Computed values

Within PBE, TaNbS₂F₄ in P4/mmm, tetragonal (-2% strain applied along the [100] axis) is found to have a density of electronic states g(E) within roughly 0.2 eV on either side of the Fermi level of 0.420 states/eV per atom.

CdZn4S3Se2 in R3m was studied in HSE06, where its computed smallest valence-to-conduction band gap at the same k-point equals 2.385 eV.

YSc2N3 in C2/m was studied in LDA, where its lowest zone-center optical phonon frequency (negative if imaginary) equals 175.5 1/cm.

HfNb₅N₆ in R32, rhombohedral was studied in PET-MAD-S 1.6 (machine-learned potential), where its C44 equals 175.2 GPa, its Poisson's ratio ν_H in the Hill approximation equals 0.192, its longitudinal wave speed c_L in a polycrystal equals 7.145 km/s, its polycrystalline transverse sound velocity equals 4.412 km/s and its Debye characteristic temperature from elastic data equals 655.2 K.